Relaxed structures from a DFT study of an ordered monolayer of the alcohol C18H38O (R-OH → RO* + H*, R = octadecyl, H* on a surface anion) on bare AlN(10-10)

They can include metastable forms, forms that only their symmetry keeps from distorting, and reference structures, such as a clean host or a free molecule. Many lattices were held, and may come from another functional. Learned potentials proposed many of the starting structures, and made any amorphous part.

A slab (40 Al, 36 C, 76 H, 40 N and 2 O atoms), relaxed in rev-vdW-DF2 with the first 40 atoms held:
194
Lattice="-13.2937 -1.4621 0 -0.3952 -5.8486 0 0 0 54" pbc="T T F"
N -5.389 -6.379 1
N -13.207 -4.917 1
N -2.651 -4.917 1
N -10.469 -3.455 1
N -7.731 -1.993 1
Al -12.383 -6.46 1.201
Al -9.645 -4.998 1.201
Al -6.907 -3.536 1.201
Al -4.17 -2.074 1.201
Al -1.432 -0.612 1.201
N -10.665 -6.383 1.84
Al -4.295 -5.133 1.763
N -7.927 -4.92 1.84
Al -12.113 -3.671 1.763
Al -1.557 -3.671 1.763
N -5.19 -3.458 1.84
Al -9.376 -2.209 1.763
N -13.008 -1.996 1.84
N -2.452 -1.996 1.84
Al -6.638 -0.747 1.763
N -4.031 -5.627 3.64
N -11.849 -4.165 3.64
N -1.293 -4.165 3.64
N -9.112 -2.703 3.64
N -6.374 -1.241 3.64
Al -10.961 -5.829 3.68
Al -0.405 -5.829 3.68
Al -8.223 -4.367 3.68
Al -5.485 -2.905 3.68
Al -2.747 -1.443 3.68
N -12.045 -7.092 4.535
Al -5.674 -5.846 4.512
N -9.308 -5.63 4.535
Al -2.936 -4.384 4.512
N -6.57 -4.168 4.535
Al -10.754 -2.921 4.512
Al -0.198 -2.921 4.512
N -3.832 -2.706 4.535
Al -8.017 -1.459 4.512
N -1.094 -1.244 4.535
N -5.406 -6.351 6.34
Al -9.587 -5.102 6.343
N -13.223 -4.892 6.342
N -2.664 -4.906 6.327
N -10.48 -3.424 6.333
Al -4.113 -2.181 6.346
N -7.736 -1.979 6.328
Al -12.326 -6.572 6.355
Al -6.841 -3.658 6.35
Al -1.369 -0.734 6.356
Al -7.055 -6.579 7.23
N -10.671 -6.344 7.239
Al -4.298 -5.104 7.229
N -7.947 -4.904 7.237
Al -1.585 -3.664 7.233
Al -12.133 -3.628 7.21
N -5.195 -3.428 7.246
Al -9.38 -2.17 7.217
N -13.023 -1.963 7.248
N -2.476 -1.984 7.24
N -9.098 -2.705 9.026
Al -10.982 -5.863 9.067
N -4.018 -5.648 9.05
Al -8.183 -4.36 9.055
N -11.83 -4.171 9.066
N -1.31 -4.194 9.055
Al -5.504 -2.938 9.077
Al -13.291 -1.466 9.136
Al -2.705 -1.458 9.069
N -6.378 -1.257 9.07
Al -5.734 -5.725 9.716
Al -10.8 -2.78 9.736
Al -0.269 -2.835 9.72
N -12.04 -7.075 9.921
N -9.291 -5.641 9.865
N -6.574 -4.169 9.905
N -3.817 -2.745 9.886
N -1.089 -1.271 9.901
Al -2.926 -4.43 10.015
Al -8.02 -1.483 9.986
H -9.41 -5.454 10.872
H -3.944 -2.53 10.886
H -9.998 -3.652 11.479
O -2.852 -4.613 11.739
O -8.074 -1.67 11.717
H -4.131 -0.862 11.802
H -7.641 -3.631 12.251
H -1.676 -0.611 12.296
H -11.489 -5.607 12.425
C -9.759 -3.282 12.516
C -8.308 -2.791 12.532
C -2.809 -5.704 12.634
H -10.457 -2.454 12.729
C -3.78 -0.522 12.806
H -5.317 -2.942 12.909
H -4.914 -5.622 13.142
H -9.183 -5.225 13.265
C -11.333 -5.128 13.414
H -2.963 -2.43 13.435
C -9.959 -4.46 13.465
H -12.133 -4.37 13.53
H -12.545 -1.58 13.531
H -2.477 -5.332 13.626
H -8.073 -2.521 13.58
C -3.746 -1.718 13.761
C -5.079 -2.458 13.878
H -6.65 -4.733 14.114
H -5.891 -1.728 14.058
H -10.617 -6.899 14.417
C -12.779 -6.948 14.517
C -11.458 -6.185 14.512
H -9.77 -4.098 14.495
H -0.323 -4.772 14.642
H -0.662 -1.947 14.727
H -4.257 -4.229 14.82
H -3.441 -1.352 14.762
C -5.087 -3.515 14.989
C -6.408 -4.278 15.095
H -7.98 -6.557 15.22
H -7.224 -3.558 15.297
H -11.316 -5.697 15.497
H -11.604 -2.87 15.489
C -12.437 -2.152 15.626
C -0.464 -1.453 15.698
H -1.293 -0.733 15.842
H -2.019 -3.745 15.919
H -5.625 -6.094 15.987
H -4.866 -3.026 15.958
C -7.781 -6.101 16.211
C -6.44 -5.366 16.167
H -8.994 -2.533 16.329
H -8.595 -5.366 16.369
H -12.245 -1.661 16.601
H -12.962 -4.675 16.677
C -0.499 -2.495 16.817
C -1.821 -3.257 16.894
H -2.65 -2.538 17.042
H -3.38 -5.555 17.096
H -6.652 -2.064 17.145
H -6.231 -4.918 17.158
C -8.81 -2.066 17.317
C -7.469 -1.331 17.291
H -10.399 -4.373 17.468
H -9.629 -1.334 17.458
H -0.304 -1.996 17.787
H -1.032 -5.028 17.858
C -1.861 -4.308 18.003
C -3.186 -5.066 18.072
H -4.013 -4.343 18.213
H -8.062 -3.86 18.27
H -4.352 -1.53 18.284
H -7.285 -0.872 18.282
C -10.219 -3.885 18.448
C -8.888 -3.135 18.407
H -11.047 -3.161 18.578
H -11.779 -6.216 18.658
H -1.667 -3.82 18.978
H -2.015 -0.991 19.042
C -3.236 -6.115 19.183
C -4.17 -1.02 19.251
H -5.392 -6.143 19.367
H -9.452 -5.657 19.428
H -8.708 -2.661 19.392
H -5.736 -3.304 19.462
C -11.607 -5.693 19.62
C -10.282 -4.935 19.558
H -12.44 -4.972 19.722
H -12.758 -2.145 19.861
H -3.041 -5.625 20.157
H -3.396 -2.764 20.272
C -5.552 -2.817 20.44
C -4.233 -2.047 20.383
H -10.099 -4.442 20.533
H -7.118 -5.139 20.627
H -6.388 -2.105 20.584
H -10.427 -1.567 20.668
C -11.667 -6.705 20.766
C -12.584 -1.638 20.831
H -0.529 -5.319 20.957
H -0.822 -2.52 21.052
H -4.756 -4.584 21.395
H -4.066 -1.535 21.351
C -5.592 -3.875 21.544
C -6.914 -4.641 21.59
H -11.509 -6.176 21.726
H -7.759 -3.963 21.792
H -11.77 -3.375 21.824
C -12.617 -2.677 21.953
C -0.634 -1.999 22.006
H -1.492 -1.33 22.185
H -6.91 -5.416 22.373
H -5.409 -3.389 22.52
H -0.625 -2.757 22.805
H -12.448 -2.17 22.921

A slab (40 Al, 36 C, 76 H, 40 N and 2 O atoms), relaxed in rev-vdW-DF2 with the first 40 atoms held:
194
Lattice="-1.9475 10.235 0 -7.8182 1.4622 0 0 0 54" pbc="T T F"
N -2.256 0.931 1
N -7.336 3.856 1
N -4.598 5.318 1
N -1.861 6.78 1
N -6.941 9.704 1
Al -6.512 2.313 1.201
Al -3.774 3.775 1.201
Al -1.037 5.237 1.201
Al -6.117 8.161 1.201
Al -3.379 9.623 1.201
Al -1.162 2.178 1.763
N -4.794 2.39 1.84
N -2.057 3.852 1.84
Al -6.243 5.102 1.763
Al -3.505 6.564 1.763
N -7.137 6.777 1.84
N -4.399 8.239 1.84
Al -8.585 9.489 1.763
Al -5.847 10.951 1.763
N -9.48 11.163 1.84
N -0.898 1.683 3.64
N -5.979 4.608 3.64
N -3.241 6.07 3.64
N -8.321 8.994 3.64
N -5.583 10.456 3.64
Al -0.01 0.019 3.68
Al -5.09 2.944 3.68
Al -2.352 4.406 3.68
Al -7.433 7.33 3.68
Al -4.695 8.792 3.68
Al -2.541 1.465 4.512
N -6.175 1.681 4.535
N -3.437 3.143 4.535
Al -7.621 4.389 4.512
Al -4.884 5.851 4.512
N -8.517 6.067 4.535
Al -2.146 7.314 4.512
N -5.78 7.529 4.535
N -3.042 8.991 4.535
Al -7.226 10.238 4.512
N -2.267 0.963 6.337
N -7.345 3.874 6.328
Al -0.975 5.127 6.349
N -4.609 5.348 6.344
N -1.875 6.798 6.327
Al -3.325 9.516 6.343
N -6.956 9.719 6.338
Al -6.451 2.197 6.351
Al -3.712 3.669 6.356
Al -6.057 8.036 6.355
Al -3.924 0.754 7.201
Al -1.164 2.222 7.221
N -4.807 2.424 7.236
Al -6.261 5.116 7.236
Al -3.507 6.594 7.238
N -4.406 8.268 7.24
Al -8.614 9.505 7.221
N -9.507 11.181 7.23
N -2.062 3.895 7.257
N -7.158 6.791 7.251
N -0.884 1.686 9.04
N -8.33 8.953 9.032
Al -7.784 1.493 9.051
Al -5.083 2.923 9.115
Al -2.373 4.388 9.097
N -5.987 4.594 9.057
N -3.217 6.087 9.083
Al -7.391 7.311 9.088
Al -4.72 8.741 9.064
N -5.566 10.433 9.057
Al -2.601 1.61 9.681
Al -7.296 10.313 9.71
Al -4.94 5.943 9.752
N -6.161 1.637 9.852
N -3.44 3.151 9.913
N -8.504 6.036 9.934
N -5.772 7.52 9.916
N -3.046 8.996 9.872
Al -7.604 4.352 10.015
Al -2.121 7.338 10
H -3.185 9.292 10.849
H -8.655 6.347 10.91
O -7.422 3.866 11.669
O -1.776 7.101 11.702
H -5.506 3.043 11.812
H -5.394 5.579 12.049
H -2.025 9.663 12.273
C -6.239 3.612 12.41
H -3.707 7.586 12.368
C -2.649 7.617 12.714
C -5.634 4.914 12.923
H -6.24 7.669 13.194
C -2.324 9.057 13.15
H -4.414 9.631 13.232
H -1.129 1.532 13.263
H -6.498 2.976 13.281
H -4.669 4.718 13.426
H -7.618 5.588 13.359
H -2.6 6.946 13.593
C -6.62 5.642 13.83
H -9.25 10.515 13.801
C -3.507 9.729 13.866
C -6.308 7.099 14.142
C -1.344 0.976 14.195
H -2.259 3.664 14.242
H -3.452 1.482 14.324
H -7.156 9.758 14.407
H -8.373 7.573 14.524
H -5.322 7.188 14.638
H -0.439 1.082 14.824
H -6.699 5.069 14.776
H -3.743 9.172 14.794
C -2.528 1.623 14.921
C -7.395 7.703 15.026
C -2.335 3.118 15.204
H -3.228 5.776 15.392
C -7.192 9.177 15.351
H -6.15 1.542 15.56
H -4.429 3.567 15.56
H -1.365 3.271 15.715
H -6.207 9.324 15.832
H -9.278 9.541 15.799
H -2.705 1.093 15.879
H -7.459 7.126 15.971
C -3.452 3.727 16.058
C -3.267 5.219 16.349
C -8.288 9.739 16.254
C -8.14 11.232 16.525
H -4.119 7.868 16.583
H -7.102 3.607 16.676
H -5.351 5.666 16.749
H -2.283 5.379 16.83
H -2.421 10.155 16.886
H -5.22 1.188 17.018
H -3.514 3.177 17.018
C -4.367 5.817 17.233
H -8.288 9.186 17.214
C -7.319 1.573 17.38
C -4.171 7.305 17.537
C -7.163 3.069 17.644
H -8.097 5.705 17.798
H -5.05 9.957 17.76
H -6.256 7.751 17.925
H -1.443 2.026 17.972
H -3.19 7.454 18.027
H -6.195 3.253 18.149
H -4.412 5.254 18.187
H -9.309 11.267 18.345
C -5.274 7.904 18.413
C -0.475 2.2 18.481
C -5.083 9.393 18.713
C -8.12 5.154 18.759
H -4.03 1.794 18.931
H -1.209 6.314 18.966
H -7.165 9.809 19.139
H -2.386 4.09 19.18
H -7.133 5.327 19.228
H -4.095 9.549 19.186
H -0.539 1.653 19.443
H -5.324 7.344 19.368
C -1.4 4.271 19.65
C -6.177 9.982 19.608
C -4.061 1.241 19.891
C -1.237 5.765 19.928
H -4.952 3.864 20.097
H -2.147 8.384 20.131
H -6.152 1.639 20.279
H -3.328 6.155 20.316
H -3.082 1.419 20.374
H -8.075 7.408 20.41
H -1.418 3.72 20.611
H -6.2 9.43 20.568
C -5.175 1.818 20.767
C -2.351 6.338 20.803
C -5.021 3.312 21.055
C -2.199 7.831 21.09
H -5.962 5.96 21.217
H -1.176 0.235 21.268
H -7.124 3.707 21.36
H -4.298 8.218 21.427
H -4.061 3.491 21.577
H -9.049 9.476 21.596
H -5.209 1.263 21.725
H -2.383 5.783 21.762
C -6.169 3.893 21.884
C -3.335 8.406 21.938
C -6.016 5.389 22.159
C -3.18 9.901 22.211
H -5.093 5.599 22.722
H -6.864 5.784 22.74
H -6.238 3.345 22.843
H -2.255 10.109 22.774
H -4.026 10.302 22.791
H -3.388 7.856 22.896

A slab (40 Al, 36 C, 76 H, 40 N and 2 O atoms), relaxed in rev-vdW-DF2 with the first 40 atoms held:
194
Lattice="-1.9475 10.235 0 -7.8182 1.4622 0 0 0 54" pbc="T T F"
N -2.256 0.931 1
N -7.336 3.856 1
N -4.598 5.318 1
N -1.861 6.78 1
N -6.941 9.704 1
Al -6.512 2.313 1.201
Al -3.774 3.775 1.201
Al -1.037 5.237 1.201
Al -6.117 8.161 1.201
Al -3.379 9.623 1.201
Al -1.162 2.178 1.763
N -4.794 2.39 1.84
N -2.057 3.852 1.84
Al -6.243 5.102 1.763
Al -3.505 6.564 1.763
N -7.137 6.777 1.84
N -4.399 8.239 1.84
Al -8.585 9.489 1.763
Al -5.847 10.951 1.763
N -9.48 11.163 1.84
N -0.898 1.683 3.64
N -5.979 4.608 3.64
N -3.241 6.07 3.64
N -8.321 8.994 3.64
N -5.583 10.456 3.64
Al -0.01 0.019 3.68
Al -5.09 2.944 3.68
Al -2.352 4.406 3.68
Al -7.433 7.33 3.68
Al -4.695 8.792 3.68
Al -2.541 1.465 4.512
N -6.175 1.681 4.535
N -3.437 3.143 4.535
Al -7.621 4.389 4.512
Al -4.884 5.851 4.512
N -8.517 6.067 4.535
Al -2.146 7.314 4.512
N -5.78 7.529 4.535
N -3.042 8.991 4.535
Al -7.226 10.238 4.512
Al -6.449 2.207 6.344
N -7.346 3.876 6.329
Al -0.979 5.127 6.346
N -1.887 6.794 6.307
N -6.941 9.72 6.306
N -2.284 0.964 6.357
Al -3.707 3.656 6.366
N -4.595 5.341 6.364
Al -6.05 8.036 6.353
Al -3.331 9.516 6.356
Al -8.61 9.527 7.14
Al -1.168 2.218 7.227
Al -6.253 5.105 7.234
N -7.146 6.765 7.22
N -9.49 11.206 7.22
N -4.816 2.406 7.268
N -2.063 3.896 7.272
Al -3.497 6.612 7.261
N -4.419 8.273 7.257
Al -5.886 10.951 7.25
N -8.316 8.948 8.847
N -0.879 1.691 9.042
Al -7.391 7.329 9.017
Al -1.995 10.223 9.049
Al -5.034 2.923 9.11
Al -2.37 4.38 9.116
N -5.97 4.576 9.085
Al -4.673 8.76 9.146
N -5.646 10.416 9.131
N -3.179 6.095 9.156
Al -2.591 1.538 9.729
Al -4.936 5.97 9.741
N -6.165 1.632 9.924
N -3.411 3.114 9.946
N -8.489 6.061 9.912
N -5.799 7.518 9.912
Al -2.05 7.497 9.894
N -3.035 9.01 9.902
Al -7.363 10.12 9.908
Al -7.614 4.382 9.997
H -6.402 1.963 10.876
H -8.569 6.389 10.887
O -8.432 9.29 11.253
O -7.456 3.911 11.688
H -1.539 0.595 11.957
H -2.483 5.971 12.118
H -1.563 3.154 12.184
H -2.9 8.435 12.536
C -0.743 2.518 12.589
C -8.587 9.694 12.622
H -8.418 10.788 12.708
C -1.304 1.132 12.907
H -4.307 4.153 13.07
C -2.475 6.394 13.146
C -2.15 7.886 13.136
H -4.626 6.631 13.199
H -7.814 9.182 13.218
H -3.365 1.679 13.334
H -5.188 9.397 13.257
H -0.495 0.53 13.362
H -8.23 4.462 13.533
H -1.683 5.839 13.689
C -2.534 1.132 13.823
C -3.831 6.146 13.801
C -4.179 4.681 14.036
H -2.23 8.263 14.172
C -4.934 9.948 14.187
H -6.029 2.558 14.27
H -6.284 5.04 14.35
H -6.681 7.89 14.45
H -3.336 4.182 14.554
H -4.079 9.403 14.627
H -2.305 1.695 14.749
H -3.839 6.67 14.779
H -6.969 10.437 14.762
C -5.446 4.547 14.878
C -5.827 3.109 15.211
C -6.114 9.859 15.156
C -6.542 8.41 15.42
H -8.352 6.307 15.504
H -9.526 11.245 15.553
H -4.965 2.602 15.688
H -7.905 3.519 15.655
H -8.644 8.816 15.747
H -5.305 5.11 15.823
H -5.716 7.872 15.923
C -7.042 3.016 16.132
H -5.846 10.344 16.114
C -7.821 8.271 16.248
C -7.424 1.583 16.488
C -8.246 6.819 16.481
H -2.286 3.247 16.574
H -2.547 5.744 16.72
H -3.369 8.261 16.72
H -1.699 0.529 16.841
H -7.439 6.281 17.015
H -8.524 11.326 17.005
H -6.839 3.586 17.062
H -7.685 8.774 17.226
C -1.735 5.225 17.266
C -2.808 10.253 17.351
C -2.149 3.777 17.538
H -3.99 1.664 17.738
C -3.207 8.812 17.668
H -4.26 4.16 17.841
H -5.029 6.72 17.875
H -5.301 9.219 18.038
H -1.323 3.252 18.056
H -1.633 5.759 18.232
H -2.364 8.3 18.171
H -0.702 0.572 18.297
C -3.427 3.656 18.37
C -4.46 8.699 18.535
C -3.825 2.212 18.686
C -4.861 7.255 18.832
H -5.925 2.599 19.044
H -6.661 5.165 18.993
H -7.563 10.328 18.955
H -2.983 1.7 19.189
H -6.949 7.672 19.218
H -3.294 4.212 19.319
H -4.017 6.732 19.32
H -4.296 9.241 19.487
C -5.079 2.101 19.556
C -6.112 7.132 19.702
C -7.417 10.897 19.895
H -0.533 2.14 20.023
C -6.527 5.684 19.963
H -1.431 7.337 20.131
H -9.516 11.307 20.221
H -8.631 6.089 20.276
H -6.578 10.4 20.42
H -4.921 2.666 20.496
H -5.703 5.153 20.477
H -5.939 7.646 20.668
C -8.684 10.797 20.745
C -7.809 5.547 20.784
C -8.223 4.092 21.007
C -9.103 9.364 21.073
H -3.159 5.816 21.286
H -2.528 3.004 21.35
H -3.379 8.347 21.373
H -7.396 3.552 21.504
H -8.282 8.85 21.609
H -8.534 11.357 21.689
C -1.685 2.475 21.825
H -7.677 6.047 21.763
H -1.972 1.415 21.931
C -2.565 7.822 21.908
C -2.994 6.388 22.215
H -1.562 2.891 22.839
H -2.221 5.856 22.793
H -3.929 6.357 22.796
H -2.416 8.377 22.853
